Simulation summary

| Compound | Case | Theory | Remark | Result |
|---|---|---|---|---|
| InGaZnO4 | knocked-on oxygen atom, layered, Ga/Zn-ordered structure, axes b < a < c, bonded to 3 In and 1 Zn, 182-atom cell at 0 K, kicked about 3° off [001], 60° from pointing at a bonded neighbour, on a line that passes 1.7 Å from the Zn atom 4.1 Å ahead, one trajectory after a recoil of 14.3 eV | r²SCAN molecular dynamics | may be off, as a trajectory didn't conserve energy well | kinetic energy of the primary knock-on atom at 314.17 fs 0.01 eV; kinetic energy of the primary knock-on atom at 467.92 fs 0.01 eV |
| WSe2 | recoiling W atom, 2H polytype, bonded to 6 Se, 150-atom cell at 0 K, at r2SCAN+rVV10's lattice, kicked about 3° off [-1010], 38° from pointing at a bonded neighbour, on a line that passes 1.6 Å from the W atom 2.9 Å ahead, one trajectory after a recoil of 42.8 eV | r²SCAN molecular dynamics | - | kinetic energy of the primary knock-on atom at 98.83 fs 2.30 eV; kinetic energy of the primary knock-on atom at 140.91 fs 2.20 eV; kinetic energy of the primary knock-on atom at 210.98 fs 0.48 eV; kinetic energy of the primary knock-on atom at 316.95 fs 0.42 eV; kinetic energy of the primary knock-on atom at 474.49 fs 0.97 eV; kinetic energy of the primary knock-on atom at 705.81 fs 0.64 eV |